We ran N12 on the (110) surface plane of cubic LiZrRhSn in No. 216 (6.8 Å slab) (remark: doubtful: it includes the strain energy of another functional's geometry) and found that its surface energy per unit area is 1.95 J/m^2.

When monoclinic MgPdAuZn5 in No. 12 is calculated with GGA-PBEsol (remark: doubtful), the ΔE_mix vs. Immm MgPd2Zn5 and Immm MgAu2Zn5 is 4.746 meV atom⁻¹.